* AuGaTe<sub>2</sub> (I-42d, #122): r²SCAN unit-cell parameter a 6.254 Å, unit-cell parameter c 12.28 Å, crystal density 7.218 g/cm³, mean nearest-neighbour distance 2.675 Å, average nearest-neighbor distance around Au (CN = 4) 2.727 Å
* InAl2NP2 (I-4m2), neutral Al-on-P antisite, 30-atom cell: HSE06 calculated largest E<sub>g</sub> near the Fermi energy 0.697 eV, calculated electronic gap between occupied and empty levels 0.412 eV
* diplatinum silicide (I4/mmm, #139), In substitutional on Pt, 1-in-16 replacement: HSE06 DOS within ~0.4 eV of E<sub>F</sub> 0.237 states/eV per atom
* Rb<sub>2</sub>ReFCl<sub>5</sub> (I4mm, #107): r²SCAN unit-cell parameter a 7.048 Å, unit-cell parameter c 9.868 Å
* Cd<sub>3</sub>ZnSTe<sub>3</sub> (R3m, #160), (11-20) slab, film 6.6 angstroms in thickness: HSE06 calculated minimum vertical band gap 2.341 eV
* HgZnSSe (Cm, #8), N substitutional on S (next to 1 Hg and 3 Zn), 1-in-9 replacement: LDA calculated electronic gap between occupied and empty levels 0.000 eV
* Sn<sub>2</sub>SbSe<sub>4</sub> (Fdd2, #43), (100) slab, film 3.5 angstroms in thickness: HSE06 (remark: doubtful: it includes the strain energy of another functional's geometry) specific surface energy 0.21 J/m^2
* MgAg<sub>4</sub>Al<sub>2</sub> (R-3m, #166): HSEsol DOS within ~0.4 eV of E<sub>F</sub> 0.208 states/eV per atom
* Co<sub>2</sub>Ru<sub>4</sub>Ni<sub>6</sub>Cu<sub>3</sub> (C2/m, #12): HSE06 (remark: doubtful) E<sub>mix</sub> (ref. Co<sub>2</sub>Ni<sub>2</sub>Cu and Ru<sub>2</sub>Ni<sub>2</sub>Cu, both P-3m1) -54.63 meV atom⁻¹
* Ca4Al3GaAs4O4 (Cm): r2SCAN+D3(BJ) (remark: doubtful: it includes the strain energy of another functional's geometry) heat of formation -2.03 eV per atom
* Hf2TiS5Se, sheet: PBEsol E<sub>vac</sub> − E<sub>VBM</sub> 5.86 eV
* Ca<sub>3</sub>MgN (Pm-3m, #221), Bi substitutional on Mg, 1-in-8 replacement: TM DOS within ~0.4 eV of E<sub>F</sub> 0.671 states/eV per atom
* SrCd2 (Imma), (110) surface, 4.3 Å film: WC work function 2.19 eV
* Ru<sub>2</sub>CoNiGe<sub>4</sub> (Cm, #8), (010) slab, film 9.3 angstroms in thickness: HSEsol DOS within ~0.2 eV of E<sub>F</sub> 0.293 states/eV per atom
* VB3 (C2/m), (001) surface, 16.5 Å film: mBEEF (remark: doubtful: it includes the strain energy of another functional's geometry) specific surface energy 3.58 J/m^2
* CaNi<sub>4</sub>Sn<sub>2</sub> (I4/mcm, #140), (101) slab, film 8.1 angstroms in thickness: PBEsol DOS within ~0.2 eV of E<sub>F</sub> 0.729 states/eV per atom